compound  space group  system  method  remark  substitution energy E_sub [eV]
ZrHfSe3S3  Pm  substitutional P on the S site (P_S) (site 3 of 3), 1 of 12 replaced  MACE-MPA-0+D3(BJ) (machine-learned potential)  -  1.77
SnGeSSe3  P3m1  substitutional P on the Se site (P_Se) (site 3 of 3), 1 of 12 replaced  PBE+D3  doubtful: it relaxed to a cell whose proportions differ from the given one's by over 8%  1.34
MgPbSSe  R3m  substitutional Au on the Pb site (Au_Pb), 1 of 7 replaced  PET-OMat-S (machine-learned potential)  -  1.64
rhombohedral potassium metaniobate  R3m  substitutional Ir on the Nb site (Ir_Nb), 1 of 9 replaced  r2SCAN  -  8.39
GeSi5N8  Pm  substitutional Ga on the Si site (Ga_Si) (site 4 of 5), 1 of 10 replaced  PBEsol  -  3.76
Ga3Al2As4Sb  Cm  C substituting for As (site 2 of 4), 1 in 12  PBEsol  -  2.28
AlInTe3  R-3  substitutional Pb on the Al site (Pb_Al), 1 of 6 replaced  SevenNet-l3i5 (machine-learned potential)  -  0.51
manganese silicon nitride  Pna2_1  substitutional Ga on the Si site (Ga_Si), 1 of 8 replaced  r2SCAN  -  2.84